Calculated properties

a-InZnO (In:Zn = 1:3), Zn atom (bonded to 3 O and 1 H; to 4 O without the defect; 1.65 Å from the defect) at an O vacancy holding two H (charge 0; as two H on metals; the missing O was bonded to 1 In and 3 Zn; nearest metals Zn at 2.1 Å, Zn at 2.1 Å, Zn at 2.3 Å, In at 2.3 Å and Zn at 3.2 Å)
functional: LAK on r2SCAN geometries
remark: such values missed their lab check; a learned potential made the glass
C_Q (e²qQ/h) of ⁶⁷Zn: 11.5 MHz

CO* → C* + O* on Co/Si-terminated CoSi(100)
functional: harmonic transition-state theory on optB88-vdW//rev-vdW-DF2
remark: the same calculation in rev-vdW-DF2 missed its lab check on barriers
log10 of the rate constant of the forward reaction in s⁻¹ at 200 °C: -17.1
log10 of the rate constant of the forward reaction in s⁻¹ at 300 °C: -12.0
log10 of the rate constant of the forward reaction in s⁻¹ at 400 °C: -8.5
log10 of the reaction probability per incident gas molecule at 300 °C: -10.4